Simulation summary

compound	space group	case	method	remark	result
alpha-quartz SiO2	P3221, no. 154	Os_Si center, net magnetization 2 μB (q = -2), 3 μB (q = -3)	HISS	an unsure charge correction; this method missed its lab check	transition level above valence band (-2/-3) 7.91 eV; transition level below conduction band (-2/-3) 1.06 eV
alpha-GeTe	R3m	Hf on Ge's site	r2SCAN+rVV10 with HSE06 band edges + a hydrogenic model with r2SCAN's band mass	spin-orbit coupling matters here, and is left out; less sure for a partly filled d or f shell; this method missed its lab check	transition level above valence band (+2/+1) 0.72 eV; transition level below conduction band (+2/+1) 0.00 eV; transition level above valence band (+1/0) 0.72 eV; transition level below conduction band (+1/0) 0.00 eV
interstitial O in amorphous In-Ga-Zn oxide (In:Ga:Zn = 3:2:1)	-	at a site where it rests at charge 0 as a peroxide ion, with O bonded to In at 2.14 Å, In at 2.14 Å, and O bonded to Zn at 1.96 Å, In at 2.24 Å, Zn at 2.30 Å	hybrid DFT (HSE06)	a learned potential made the glass; not checked against measurements, and a related check on crystals missed; one site in one model	transition level above valence band (0/-2) 1.36 eV
B-Nb2O5	C2/c, no. 15	Mo_i center	DD-RSH-CAM	a lower state may be missing; the guest may have taken a host atom's site; less sure for a partly filled d or f shell; an unsure finite-size correction; this method missed its lab check	transition level above valence band (+6/+5) 2.20 eV; transition level below conduction band (+6/+5) 2.77 eV
substitutional C on the Se site of freestanding single-layer Janus MoSSe (2H phase)	-	-	r2SCAN+rVV10	such values missed their lab check	transition level above valence band (0/-1) 1.23 eV; transition level below conduction band (0/-1) 0.44 eV; transition level relative to the vacuum level (0/-1) -4.65 eV
monoclinic ZrO2	-	Re_Zr center, total spin moment of 2 μB in the -1 charge state and 1 μB in the -2 charge state, with a metastable structure in the -1 charge state	HISS	one charge is never the lowest (negative U); the spin is unsure; this method missed its lab check	transition level above valence band (-1/-2) 5.81 eV; transition level below conduction band (-1/-2) 0.33 eV
α-Al2O3	-	Au_i center	hybrid DFT (HSE06)	a lower state may be missing; spin-orbit coupling matters here, and is left out; the carriers may be the host's own; less sure for a partly filled d or f shell; an unsure finite-size correction; a charge may not be stable; the host's gap may be too narrow; the guest may have taken a host atom's site; this method missed its lab check	transition level above valence band (+5/+4) 0.44 eV; transition level below conduction band (+5/+4) 7.67 eV
Co substituting for Hf in free-standing monolayer 1T-HfS2	-	-	rev-vdW-DF2	such values missed their lab check	transition level above valence band (+2/+1) -0.49 eV; transition level below conduction band (+2/+1) 1.71 eV; transition level relative to the vacuum level (+2/+1) -7.01 eV; transition level above valence band (-1/-2) 2.07 eV; transition level below conduction band (-1/-2) -0.85 eV; transition level relative to the vacuum level (-1/-2) -4.45 eV